DFT results

## U4ThO10 (C2)
r2SCAN+U results
ΔE_f: -3.8 eV per atom

## Pd2MgSrGe2 (P-3m1)
DFT (r2SCAN) results
ΔE_f: -0.7 eV per atom

## YbRhIn5 (P4/mmm)
DFT (r2SCAN) results
ΔE_f: -0.5 eV per atom

## Zn15Mn (P-6m2)
DFT (r2SCAN) results
ΔE_f: 0.0 eV per atom

## Mo6VTa (P4/mmm)
DFT (r2SCAN) results
ΔE_f: -0.1 eV per atom

## TmKTe2 (R-3m)
r2SCAN+rVV10 results
ΔE_f: -1.6 eV per atom

## GdKO2 (P6_3/mmc)
DFT (r2SCAN) results
ΔE_f: -2.9 eV per atom

## Pb3GeSe4 (R3m)
r2SCAN+rVV10 results
ΔE_f: -0.5 eV per atom

## GaGeF5 (Immm)
DFT (r2SCAN) results
ΔE_f: -2.5 eV per atom

## Mg14NiMnO16 (P4/mmm)
r2SCAN+U results
ΔE_f: -2.9 eV per atom

## CaSrSe2 (P4/mmm)
r2SCAN+rVV10 results
ΔE_f: -2.3 eV per atom

## InY2La (Immm)
DFT (r2SCAN) results
ΔE_f: -0.3 eV per atom

## Ni3Zr2Si (R-3m)
DFT (r2SCAN) results
ΔE_f: -0.6 eV per atom

## TaNiAs2 (Pnma)
DFT (r2SCAN) results
ΔE_f: -0.5 eV per atom

## W3VK2O12 (C2/m)
r2SCAN+U results
ΔE_f: -2.3 eV per atom

## CuNi3 (Imm2)
DFT (r2SCAN) results
ΔE_f: 0.1 eV per atom